DFT results

When Lu2AlNbO7 (Cm) is calculated with DFT (PBEsol), the formation enthalpy is -3.24 eV per atom. We ran hybrid DFT (HSE06) on InSbO2 (R-3m) and found that its formation enthalpy is -1.14 eV per atom.